(1 0 0) Be2Zn3SSe4 surface in No. 119, slab thickness = 7.6 Å | HSE06 | mean distance to the nearest neighbour: 2.267 Å | distance between the film's outermost nuclei: 6.516 Å | shortest distance between two atoms: 2.039 Å
(0 0 1) Cu2Al surface in No. 63, slab thickness = 10.6 Å | PBEsol | surface energy: 1.35 J/m²
rock-salt ZnO in No. 225, substitutional As on the Zn site, 1 out of 16 | r2SCAN | calculated widest gap near the Fermi level: 1.194 eV | calculated gap between filled and empty levels: 0.000 eV [expt.: undoped ZnO (wurtzite, P63mc): band gap = 3.37 eV (bulk)]
SrPd2GeP in No. 107, substitutional Li on the Pd site, 1 out of 10 | PET-MAD-S 1.6 (machine-learned potential) | substitution energy: 0.01 eV